Computed values

trigonal In6NP2As3 (P3m1), +2% (0001) biaxial strain
functional: DFT (LDA)
theoretical band-gap energy: 0.0 eV